Within PET-MAD-S 1.6 (machine-learned potential), ordered Sn0.5Ge2.5N4 (F-43m) is found to have a lowest zone-center optical phonon frequency (negative if imaginary) of 152.9 cm-1.
ordered Hf0.5Zr0.5O2 (P-4m2) was studied in r2SCAN+D3(BJ)+SOC, where its lowest zone-center optical phonon frequency (negative if imaginary) equals 86.72 cm-1.
Within EAM (force field), Al2CoNi (R3m) (remark: doubtful: it relaxed to a cell whose proportions differ from the given one's by over 8%) is found to have a lowest zone-center optical phonon frequency (negative if imaginary) of 92.57 cm-1.
Within PET-OMat-S (machine-learned potential), Nd2Zn3Tl3 (Pmmm) is found to have a lowest zone-center optical phonon frequency (negative if imaginary) of 32.96 cm-1.